DFT results

Cs2PdBr3Cl (Amm2), temperature: 300 by Boltzmann equation in PET-MAD, on a structure that the potential relaxed and DFT didn't → mean lattice thermal conductivity at 300 K by the Boltzmann equation in a learned potential 0.39 W/(m K), lattice thermal conductivity in its best direction at 300 K by the Boltzmann equation in a learned potential 0.43 W/(m K), lattice thermal conductivity in its worst direction at 300 K by the Boltzmann equation in a learned potential 0.34 W/(m K), ratio of the best direction's lattice thermal conductivity to the worst's at 300 K by the Boltzmann equation in a learned potential 1.28, mean lattice thermal conductivity with one isotope of each element at 300 K by the Boltzmann equation in a learned potential 0.39 W/(m K), mean width of the phonons, as a share of their frequency, at 300 K by the Boltzmann equation in a learned potential 7.7 %